1. (101)-oriented CaNi₄Si₂ surface (I4/mcm, no. 140), 7.6 Å thick film: r2SCAN electronic density of states near the Fermi level (within about 0.2 eV) 0.573 states/eV per atom
2. (101)-oriented Cu₂SiSe₄ surface (I4̄2m, no. 121), 9.5 Å thick film: r²SCAN+SOC electronic density of states near the Fermi level (within about 0.2 eV) 0.724 states/eV per atom
3. (110)-oriented TiPd₂Zn₃ surface (P4mm, no. 99), 4.5 Å thick film: HSE06 electronic density of states near the Fermi level (within about 0.2 eV) 0.349 states/eV per atom, largest local magnetic moment (spin contribution) 0.989 μ_B
4. (001)-oriented Zr₂NiGe₂ surface (C2/m, no. 12), 8.5 Å thick film: LDA electronic density of states near the Fermi level (within about 0.2 eV) 0.999 states/eV per atom